With transition-state theory on optB88-vdW//r2SCAN+rVV10 (no better than guessing on published processes), we obtain for the initial uptake of tetrakis(ethylmethylamido)hafnium with no inhibitor on bare Cu(111) versus amorphous SiO2 with 4.1 Si-CH3 per nm² (precursor at 10 Pa) (remark: r2SCAN+rVV10 missed its lab check on sticking probabilities; first steps on ideal surfaces, not a film's selectivity; one patch of a glass that a learned potential made; the slab may have a lower form; this approach missed its lab check on selectivity; uptake on Cu(111) may be too high; uptake on methylated SiO2 is rough) a log10 of the uptake rate on Cu(111) over that on methylated SiO2 (150 °C) of 20.1, a log10 of the uptake rate on Cu(111) over that on methylated SiO2 (250 °C) of 18.5 and a log10 of the uptake rate on Cu(111) over that on methylated SiO2 (350 °C) of 17.2.
Calculations on the reaction Ru(EtCp)* + H2 → RuH(EtCp)* + H* (with that H on an atom that held the fragment) on amorphous WO3 with 4.1 OH per nm² (a model of tungsten's native oxide), carrying the product of O-H* + Ru(EtCp)(dmpd) → O-Ru(EtCp)* + Hdmpd (1.46 nm² cell) with r2SCAN+rVV10 (remark: one patch of a glass that a learned potential made; the precursor's own reaction is doubtful; the reference surface relaxed to a lower form) yield a Bader net atomic charge of the reacting O at the saddle point of -1.12 e and a Bader net atomic charge of the reacting Ru at the saddle point of 0.82 e.
With r2SCAN+rVV10, we obtain for (1,3-cyclohexadiene)(methylcyclopentadienyl)iridium adsorbed on model SiOCH: methylated a-SiO2, 2.8 Si-CH3 nm⁻², 1.4 OH nm⁻² (1.45 nm² cell) (remark: not checked against measurements; one patch of a glass that a learned potential made; the slab may have a lower form) an E_ads of the molecule (negative = bound) of -0.81 eV.
With transition-state theory on r2SCAN+rVV10, we obtain for the reaction [C6H6N]* + MoO2Cl2 → Cl* + [C6H6N]MoO2Cl at a full inhibitor layer of aniline (bound by aniline → C6H6N* + H*; 1.7 per nm²) on bare a-HfO2 (1.19 nm² cell, gas at 10 Pa) (remark: not checked against measurements; one patch of a glass that a learned potential made; with estimated vibrations) an Ea for desorption of the gaseous product (Arrhenius, 400 °C) of 0.70 eV, a lg(A/s⁻¹), desorption of the gaseous product, T = 400 °C of 18.0 and a log10[k_des(product) (s⁻¹)] at 400 °C of 12.8.